{"formula": "B20 NiSi", "sg": "P213", "case": "In substituting for Si, 1 in 16", "xc": "optB88-vdW", "remark": "doubtful: the average over energy may be far from the value at the Fermi level itself, and can even change the other way", "DOS within ~0.4 eV of E_F [states/eV per atom]": 0.351}
{"formula": "NiAlPb", "sg": "F-43m", "xc": "DFT-LDA", "DOS within ~0.4 eV of E_F [states/eV per atom]": 0.373}
{"formula": "Ag5In", "sg": "P-62m", "case": "Pb substituting for In, 1 in 6", "xc": "GGA-PBEsol", "DOS within ~0.4 eV of E_F [states/eV per atom]": 0.285}
{"formula": "Zr6Sn2O", "sg": "P4/mnc", "xc": "GGA-PBEsol", "DOS within ~0.4 eV of E_F [states/eV per atom]": 0.701}
{"formula": "Sc2Pd9Te", "sg": "P4/mmm", "case": "tellurium-site phosphorus (P(Te)), 1 of 4 replaced", "xc": "GGA-PBEsol", "DOS within ~0.4 eV of E_F [states/eV per atom]": 0.500}
{"formula": "RhSn2", "sg": "I4/mcm", "case": "tin-site bismuth (Bi(Sn)), 1 of 16 replaced", "xc": "GGA-PBEsol", "DOS within ~0.4 eV of E_F [states/eV per atom]": 0.391}
{"formula": "ZrFeCo4", "sg": "F-43m", "case": "iron-site aluminum (Al(Fe)), 1 of 4 replaced", "xc": "r²SCAN", "DOS within ~0.4 eV of E_F [states/eV per atom]": 0.908, "spin polarisation in the vicinity of the Fermi level [%]": -55.15, "M_tot per cell [Bohr magnetons]": 31.74, "maximum site-projected spin moment [Bohr magnetons]": 3.103}
{"formula": "YCoC", "sg": "P42/mmc", "case": "carbon-site oxygen (O(C)), 1 of 8 replaced", "xc": "rMS-RPBEl", "DOS within ~0.4 eV of E_F [states/eV per atom]": 0.489, "spin polarisation in the vicinity of the Fermi level [%]": -30.59, "maximum site-projected spin moment [Bohr magnetons]": 1.460}
{"formula": "FeCoSi", "sg": "P-62m", "xc": "HSE", "DOS within ~0.4 eV of E_F [states/eV per atom]": 0.276, "spin polarisation in the vicinity of the Fermi level [%]": -15.57, "maximum site-projected spin moment [Bohr magnetons]": 2.886}
{"formula": "Ba9SrCa2", "sg": "P4/mmm", "case": "neutral vacancy on the barium sublattice (V(Ba)) (next to 4 Ba and 4 Ca), cell size N_atoms = 24", "xc": "WC", "DOS within ~0.4 eV of E_F [states/eV per atom]": 1.200}
{"formula": "Pd2Ag7", "sg": "P-31m", "case": "silver-site gold (Au(Ag)) (next to 10 Ag and 2 Pd), 1 of 21 replaced", "xc": "HSE", "remark": "doubtful", "DOS within ~0.4 eV of E_F [states/eV per atom]": 0.274}
{"formula": "Ba5Al6", "sg": "P-6m2", "case": "barium-site calcium (Ca(Ba)) (16-fold site), 1 of 15 replaced", "xc": "r²SCAN+SOC", "DOS within ~0.4 eV of E_F [states/eV per atom]": 0.638}